Calculated properties

When a (0001)-oriented hexagonal gadolinium(III) chloride surface (6.1 Å film) is calculated with GGA-PBE, the surface energy is 0.35 J/m2.